DFT results

rev-vdW-DF2 predicts that MoVTe4 (P-6m2) has an average volume per atom of 25.2 Å^3/atom. DFT (PBEsol) predicts that K2TiF6 (P-3m1) (+1.5% shear, axes [11-20] and [1-100]) has a minimum optical phonon frequency ω_min at the Γ point (imaginary modes negative) of 38.44 cm^-1, a relative permittivity εr (electronic contribution, averaged over directions) of 2.330 and a n_avg (long-wavelength limit, mean over directions) of 1.527. Measurements on unstrained K2TiF6 (P-3m1) find a refractive index of 1.475 (at 589 nm). r2SCAN meta-GGA predicts that beta-quartz-type FePO4 (remark: not the ground state) has a volumetric mass density of 2.620 g/cm3, a mean nearest-neighbour (NN) spacing of 1.580 angstrom, an a of 5.317 angstrom, a lattice constant c of 11.71 angstrom and a minimum nearest-neighbour distance for Fe of 1.849 angstrom. Measurements on FePO4 (P6422) find a = 5.17, c = 11.37 Å (high-quartz, high-temperature form). Measurements on FePO4 (α, trigonal, P3121) find a density of 3.02 g/cm³. PBE+D3(BJ) predicts that VAsCl (Amm2) (under uniaxial strain of -2.4% in the [001] direction, other dimensions fixed) has a D(E) averaged from about 0.4 eV below to about 0.4 eV above EF of 0.670 states/eV per atom, a maximum local spin moment of 1.205 μ_B, an energy relative to the unstrained structure of 4.170 meV per atom and a σ (uniaxial, tension positive) of -3.282 GPa. revPBE+D3 gives Cd3ZnTe2Se2 (Cmm2) (+1.5% uniaxial strain along [010], other dimensions held) a theoretical direct band gap of 0.730 eV. LAK gives NbCrN2 (P-6m2) (on the lattice of NbVN2) a magnetic moment per atom of 0.25 μB/atom. PBE+U gives KZnVF7 (Cmcm) an a of 6.411 angstrom, a cell parameter along the b axis of 10.60 angstrom and a lattice constant c of 7.941 angstrom. revPBE+D3(BJ) predicts that S (P3_221) (remark: doubtful: it relaxed to a cell whose proportions differ from the given one's by over 8%) has a G_Hill of 13.92 GPa, an E_VRH of 34.70 GPa, an elastic tensor component C11 of 23.92 GPa, an elastic tensor component C12 of 6.73 GPa and an elastic tensor component C13 of 19.83 GPa. Experimentally, S (Fddd) has a Young's modulus of 19.5 GPa. Experimentally, S (orthorhombic, Fddd) has a shear modulus of 5.3 GPa (single crystal, 298 K, isotropic average).